First-principles data

HSEsol run on SrLaIn, film, in (10-10) orientation,, thickness t ≈ 10 Å finished: theoretical energy band gap = 0.00 eV
r²SCAN run on Sc₄C₂SbTe(11-20) slab (P-6m2), film thickness 8.6 Å finished: theoretical energy band gap = 0.00 eV
PBEsol run on ScZr₂Zn₅(100) slab (I4/mmm), film thickness 11.1 Å finished: surface energy σ = 1.64 J m-2
PBEsol run on Y3ScRh4Te4 (P-43m) finished: theoretical energy band gap = 0.39 eV
vdW-DF-cx run on Ge₂SnCl₈ (C2/m) finished: cell volume per atom = 26.0 Å³/atom
PBEsol run on InGa₃V₄O₁₆ (C2) (remark: doubtful) finished: directionally averaged hole effective mass (harmonic mean) = 1.101 m_e
HSE06 run on ScCuSnSe₂Te (Cmcm), In_Sn center, 1 in every 6 substituted finished: ΔE_sub = 0.01 eV
r2SCAN+D3(BJ) run on CuZrBr₆ (C2) finished: maximum local spin moment = 0.489 Bohr magnetons
PET-MAD-S 1.6 (machine-learned potential) run on PdSnTeSe₃ (P2₁) finished: ΘD (elastic) = 147.8 K
PBEsol run on BaMg8Al4 (I4/mmm), Au substituting for Mg (10-fold site), 1 in 32 (remark: doubtful) finished: ΔE_sub = -1.20 eV
r2SCAN+D4 run on ZnBF5 (C2/c), Bi substituting for Zn, 1 in 4 finished: theoretical max. energy gap near EF = 3.534 eV, theoretical highest occupied to lowest unoccupied eigenvalue gap = 1.854 eV
r²SCAN run on CaPb4S5 (Immm), neutral S vacancy (site 1 of 3), 30-atom cell finished: theoretical max. energy gap near EF = 0.678 eV, theoretical highest occupied to lowest unoccupied eigenvalue gap = 0.678 eV